orthorhombic Ag5Cu3 [#25], In substitutional on Ag (next to 7 Ag and 6 Cu), sublattice concentration 1/20 by PET-OMat-S (machine-learned potential) => ΔE_sub -0.27 eV
trigonal PtNiCu2Al6 [#156], Si substitutional on Al (site 6 of 6), sublattice concentration 1/24 by PET-MAD-S 1.6 (machine-learned potential) => ΔE_sub 0.81 eV
monoclinic InAl3N2P2 [#6], Sn substitutional on In, sublattice concentration 1/4 by r2SCAN+rVV10 (remark: doubtful: it includes the strain energy of another functional's geometry) => ΔE_sub 1.24 eV
InGaN2 [Pc], As substituting for N (site 3 of 4), 1 in 16 by TM (remark: doubtful: it includes the strain energy of another functional's geometry) => ΔE_sub 1.46 eV
tetragonal ZrAg5 [#123], Mg substitutional on Ag (site 3 of 3), sublattice concentration 1/20 by r2SCAN+rVV10 => ΔE_sub -0.11 eV
tetragonal MgPt5Ga [#123], As substitutional on Ga, sublattice concentration 1/4 by DFT-r2SCAN => ΔE_sub -0.06 eV
orthorhombic Yb5Cu2Cd [#69], Ta substitutional on Yb (3-fold site), sublattice concentration 1/20 by DFT-r2SCAN (remark: doubtful: it includes the strain energy of another functional's geometry) => ΔE_sub 2.87 eV
Co3Si [P63/mmc], V substituting for Si, 1 in 6 by mBEEF => ΔE_sub 0.69 eV
Hf4SiP [P4/mcc], Ta substituting for Hf, 1 in 16 by DFT-HSE06 => ΔE_sub 0.52 eV
Cs2Li4AsSb [Pmm2], Zn substituting for Li (next to 1 As, 3 Li and 2 Sb), 1 in 16 by DFT-r2SCAN => ΔE_sub 1.34 eV
tetragonal MgMnPt2 [#123], Zn substitutional on Mn, sublattice concentration 1/8 by PET-OMat-S (machine-learned potential) (remark: not the ground state) => ΔE_sub -0.41 eV
kesterite-type CZTSe, Lu substitutional on Sn, sublattice concentration 1/4 by PET-OMAD-S (machine-learned potential) => ΔE_sub -2.03 eV